First-principles data

compound & symmetry & functional & remark & energy relative to the zinc blende structure [meV/atom] \\
\hline
wurtzite AlAs & P63mc & DFT (LDA) & doubtful: it includes the strain energy of another functional's geometry & 5.31 \\
rhombohedral MgSe & R3m, No. 160 & PBEsol+D3 & - & -3.14 \\
hexagonal SiGe & P6$_3$/mmc, No. 194 & DFT (LDA) & doubtful: it includes the strain energy of another functional's geometry & 276.1 \\
B8 BeTe & - & GFN1-xTB (tight binding) & - & 828.4 \\
rhombohedral BP & R-3m, No. 166 & DFT (LDA) & - & 100.6 \\
wurtzite GaSb & P6$_3$mc, No. 186 & TPSSh & doubtful: it includes the strain energy of another functional's geometry & 7.29 \\
NaCl-type ZnSe & - & r2SCAN+D3(BJ) & doubtful: it includes the strain energy of another functional's geometry & 295.9 \\
tetragonal AlP & P4$_2$/mnm, No. 136 & DFT-PBEsol & - & 70.70 \\
wurtzite AlSb & - & hybrid DFT (HSE06) & doubtful: it includes the strain energy of another functional's geometry & 7.46 \\